DFT results

Task: estimate the DFT-PBEsol result for Cd3Mg4S4Se3 [R3m] (-1.2% biaxial strain in the (11-20) plane).
Answer: volume 25 Å³/atom

Task: estimate the DFT-PBEsol result for O3 Sc2 [R-3, #148].
Answer: calculated smallest direct gap 4.149 eV
Experimentally, O3 Sc2 (bixbyite, Ia-3) has a band gap of 6.3 eV.

Task: estimate the DFT (r2SCAN) result for C15 ZrMn2 [Fd-3m] (spins ferromagnetic).
Answer: calculated band gap 0.0 eV

Task: estimate the DFT-PBEsol result for Al1 As6 Ga6 Sb1 [Cm, #8] (ε_biax = -1.6% in the (001) plane).
Answer: hole mass (harmonic mean over directions) 0.077 m_e and mean in-plane stress, positive in tension -2.080 GPa